shandite Sn2Ni3S2 by r²SCAN => R at λ = 450 nm 44 %, R at λ = 550 nm 47 %, R at λ = 633 nm 52 %, R at λ = 650 nm 52 %
Bi2O5P in C2/c, no. 15 by HSE => theoretical energy band gap 2.39 eV
BaPdSnGe2 in I4mm by r²SCAN => resistivity–mean free path product along the worst axis 22.5 ×10⁻¹⁶ Ω m²
CsMnP6O18 in P-1 by r²SCAN+U => mean Bader basin volume V_Bader of Cs 38.7 Å³, mean Bader basin volume V_Bader of Mn 6.5 Å³, mean Bader basin volume V_Bader of P 3.0 Å³, mean Bader basin volume V_Bader of O 16.7 Å³
SnPdSr in Pnma, no. 62 by r²SCAN => 4d orbital population per Pd atom (occupied states) 9.5, band center ε_4d − E_F of occupied Pd states -3.03 eV, 5s orbital population per Sn atom (occupied states) 1.6, band center ε_5s − E_F of occupied Sn states -7.40 eV, 5p orbital population per Sn atom (occupied states) 3.2, band center ε_5p − E_F of occupied Sn states -2.33 eV
In4SiS4 in Cc, no. 9 by r²SCAN+rVV10 => second-order elastic constant C11 45.9 GPa, second-order elastic constant C12 11.4 GPa, second-order elastic constant C13 24.2 GPa, second-order elastic constant C22 41.4 GPa, second-order elastic constant C23 12.6 GPa, second-order elastic constant C33 36.6 GPa
Dy6SeO12 in R-3, no. 148 by r²SCAN => m* of holes parallel to the (001) plane 2.9 m_0, hole mass parallel to the c-axis 8.1 m_0
Au3Sm10As8O10 in I4/m, no. 87 by r²SCAN (remark: metallic, and in good metals electrons carry most of the heat) => B/G 2.49, v_l 4.24 km s⁻¹, shear-wave speed c_s 2.17 km s⁻¹, average speed of sound 2.43 km s⁻¹, Debye temp. 270 K, glass limit of κ_lat 0.66 W/(m K)
GaPt9Zr2 in P4/mmm, no. 123 by r²SCAN => mean atomic volume 15.8 Å3/atom
zinc cadmium selenocyanate in I-4, no. 82 by r²SCAN => m_e* (DOS) 1.4 m_0, effective density of states in the conduction band at 300 K 4.3e+19 cm^-3, E_CB2 − E_CB1 0.73 eV, hole effective mass m_p* 6.6 m_0, m_dh* 11 m_0, effective density of states for holes at T = 300 K 9.2e+20 cm^-3
Ag5Mg5Ca2 in Pmmm, no. 47 by r²SCAN => bandwidth of hyperbolic dispersion 0.00 eV, mean imaginary part of the interband dielectric function from 800 to 2500 nm 29
PuSc3Rb4Te8 in R-3m, no. 166 by r²SCAN+rVV10 => m_e* (DOS) 7.5 m_0, effective density of states in the conduction band at 300 K 5.2e+20 cm^-3, ΔE to next CB (same spin) 0.00 eV, hole effective mass m_p* 0.59 m_0, m_dh* 0.89 m_0, effective density of states for holes at T = 300 K 2.1e+19 cm^-3
K4BiSc3O8 in R-3m by r²SCAN shifted to the HSE06 gap+SOC => refractive index in the long-wavelength limit 2.00, ε_∞ 4.00, refractive index at 589 nm 2.06, Δn (long-wavelength limit) 0.127, Δn at 589 nm 0.135, reciprocal dispersive power 21
V3MoGa2C2 in P3m1 by r²SCAN => G 126 GPa, E-modulus 311 GPa, Poisson's ratio σ 0.23, mass density 7.05 g/cm^3, bulk modulus B 193 GPa, A_U 0.27
(C4H10N2)(C6H6O2) in P-1 by r²SCAN+rVV10 => second-order elastic constant C44 8.5 GPa, second-order elastic constant C55 15.7 GPa, second-order elastic constant C66 9.9 GPa, second-order elastic constant C14 5.2 GPa, second-order elastic constant C15 -14.4 GPa, second-order elastic constant C16 -7.6 GPa
GaScBa2S5 in Cmc21, no. 36 by r²SCAN+SOC => valence-band spin splitting 0.00 meV, spin-orbit-induced spin splitting in the conduction band 0.00 meV
InAuEu in Pnma, no. 62 by r²SCAN => unscreened Drude plasma frequency ħω_p 2.34 eV, smallest principal value of unscreened ħω_p 2.18 eV, lowest plasmon energy 12.06 eV, plasmonic figure of merit −ε′/ε″ at 633 nm 0.27, solar absorptance of an opaque sample 40 %, T_lum (film thickness 10 nm) 29 %
ordered Hf1.5Ti1.5In in Immm, no. 71 by r²SCAN => ΔH_f -0.13 eV atom⁻¹
CdKSbCl6 in P312, no. 149 by r²SCAN+rVV10 => 3p orbital population per K atom (occupied states) 6.0, potassium 3p band centre (filled states only, valence band top at zero) -12.02 eV, 4d orbital population per Cd atom (occupied states) 10, cadmium 4d band centre (filled states only, valence band top at zero) -7.29 eV, 5s orbital population per Sb atom (occupied states) 2.0, antimony 5s band centre (filled states only, valence band top at zero) -6.91 eV
VU3Rb3S8 in R-3m, no. 166 by r²SCAN+rVV10 => modulus of the U atomic spin moment with SO coupling 2.05 μB, modulus of the V atomic spin moment with SO coupling 2.36 μB, spin contribution to the total magnetic moment with SOC 9.66 μB per formula unit
ZnPt7 in Fm-3m, no. 225 by r²SCAN => 5d orbital population per Pt atom (occupied states) 9.0, band center ε_5d − E_F of occupied Pt states -3.47 eV, 3d orbital population per Zn atom (occupied states) 10, band center ε_3d − E_F of occupied Zn states -7.34 eV
WCr2Al in Fm-3m by r²SCAN => interband ε_2 at 3 eV 39, interband ε_2 at 5 eV 12
V2BaF8 in C2/m, no. 12 by r²SCAN+U => m_e* 36.00 m_0
PtBa3O6 in C2/m, no. 12 by r²SCAN (remark: elastically unstable) => second-order elastic constant C44 33.6 GPa, second-order elastic constant C55 44.0 GPa, second-order elastic constant C66 3.8 GPa, second-order elastic constant C15 13.6 GPa, second-order elastic constant C25 -14.1 GPa, second-order elastic constant C35 -15.5 GPa